PET-OMAD-S (machine-learned potential) predicts that MgBNi3 [Pm-3m] (remark: without LO-TO splitting) has a highest zone-center phonon of 654 cm-1. GGA-PBEsol gives rhombohedral Al3BaH3Si3Sr2 [R3, #146] a volume of 19.1 Å³/atom.